{"compound": "stannite-type Cu2HgSiTe4", "method": "HSE12", "calculated band gap [eV]": 1.17}
{"compound": "orthorhombic ordered Sc0.75Ga0.25N", "space_group": "Cmmm", "system": "(010) in-plane biaxial strain of -0.5%", "method": "DFT-r2SCAN", "longest distance from Ga to its first shell of neighbours [Å]": 2.298, "strain normal to the (010) plane [%]": 0.473}